Formula, Symmetry, System, Theory, Remark, E_surf [J/m2]
(112̄0) rhombohedral La₂SbSe surface, R3̄m, 8.9 Å film, GGA-PBEsol, -, 1.00
(010) monoclinic PdTeSe surface, P2₁/m, 7.8 Å film, HSE06, doubtful: it includes the strain energy of another functional's geometry, 0.61
(101̄0) trigonal intermetallic AuNiBi₂ surface, P3̄m1, 15.0 Å film, HSEsol+SOC, doubtful: it includes the strain energy of another functional's geometry, 0.63
hexagonal lanthanum palladium arsenide (LaPdAs), P6₃/mmc, "(112̄0) surface, 6.5 Å film", r²SCAN, -, 1.26
(001) monoclinic Cd₃O₂Cl₂ surface, P2₁/c, 8.9 Å film, LDA, -, 0.89
(110) tetragonal intermetallic TiNi₂Cu surface, P4/mmm, 4.3 Å film, r2SCAN+rVV10, -, 2.08
(110) orthorhombic BaAg₂SiSe₂Te₂ surface, Fmm2, 14.5 Å film, SCAN, doubtful: it includes the strain energy of another functional's geometry, 0.24
(010) orthorhombic ordered W₀.₂Mo₀.₈Ge₂ surface, Fmmm, 8.2 Å film, LDA, doubtful: it includes the strain energy of another functional's geometry, 1.79
(001) TiNiSi-type LaPdSn surface, -, 15.8 Å film, GGA-PBEsol, -, 1.31
(101̄0) hexagonal intermetallic LaCuGa surface, P6̄2m, 12.2 Å film, PET-OMAD-S (machine-learned potential), -, 1.02
tetragonal ytterbium nickel silicide (YbNi₂Si₂), I4/mmm, "(100) surface, 5.8 Å film", HSE06, doubtful: it includes the strain energy of another functional's geometry, 1.48
(101̄0) hexagonal intermetallic HfCoAl surface, P6̄2m, 17.7 Å film, SCAN+rVV10, doubtful: it includes the strain energy of another functional's geometry, 2.58
(100) monoclinic intermetallic La₅Ir₂Zn₅ surface, C2/m, 11.5 Å film, MS-PBEl, doubtful: it includes the strain energy of another functional's geometry, 0.88
monoclinic barium magnesium oxide (Ba₂MgO₃), C2/c, "(001) surface, 6.2 Å film", MACE-MPA-0 (machine-learned potential), -, 0.66
(010) monoclinic IrSiTe surface, P2₁/c, 12.5 Å film, r²SCAN, -, 1.44
(110) CsCl-type AgCd surface, -, 9.4 Å film, GGA-PBEsol, -, 0.86
trigonal barium lanthanum palladium antimonide (BaLaPd₂Sb₂), P3̄m1, "(112̄0) surface, 6.8 Å film", r²SCAN, -, 0.97
(010) monoclinic KCaBrI₂ surface, P2₁/m, 9.2 Å film, HISS+SOC, doubtful: it includes the strain energy of another functional's geometry, 0.18
RbKSc2As2O, I4mm, "(100) surface, 8.7 Å film", GGA-PBEsol, -, 0.82
rhombohedral indium selenide (In₃Se), R3̄m, "(101̄0) surface, 3.4 Å film", HISS, doubtful: it includes the strain energy of another functional's geometry, 0.32
(112̄0) trigonal KNaPH surface, P3m1, 14.9 Å film, r²SCAN, -, 0.30
tetragonal scandium rhodium silicide (ScRh₂Si), I4/mmm, "(100) surface, 8.2 Å film", r²SCAN, -, 1.64
(100) tetragonal intermetallic LaIrGa₃ surface, I4mm, 8.6 Å film, SCAN+rVV10, doubtful: it includes the strain energy of another functional's geometry, 1.41
(010) orthorhombic intermetallic W₇Ag surface, Cmmm, 4.4 Å film, HSE06, doubtful: it includes the strain energy of another functional's geometry, 2.97